Computed values

rhombohedral Ga2Sc3N5 (R-3m) | BLYP | calculated band gap 1.01 eV
trigonal Ga2CdSiO6 (P-3m1) | M06-HF | calculated band gap 9.77 eV
tetragonal ZnAg2GeTe4 (I-4) | PBEsol+D3(BJ) | calculated band gap 0.00 eV
tetragonal Cd2SiS4 (I-42m) | r2SCANh | calculated band gap 3.22 eV
rhombohedral Ga7P5Sb2 (R3m), constrained to the In7P5Sb2 lattice | HSEsol | calculated band gap 0.00 eV
monoclinic SnIn2BeAs2P2 (C2) | GGA-PBEsol | calculated band gap 0.51 eV
rhombohedral PtSSe (R-3m), shear strain of +1.8% between the [1-100] and [0001] directions | r²SCAN | calculated band gap 0.30 eV
triclinic SnZn2SiSbP3 (P1) | GW (G₀W₀@HSE06) | calculated band gap 1.63 eV
tetragonal Al2Os2NdB (P4/mmm) | HSE | calculated band gap 0.00 eV
K2NiF4-type SnBa2O4 | DD-RSH-CAM | calculated band gap 5.73 eV
Mg3TaIr4 (P4/mmm) | LAK | calculated band gap 0.00 eV
monoclinic Al2GaScN4 (Cm), uniaxial [001] strain of -2% | HSE | calculated band gap 4.42 eV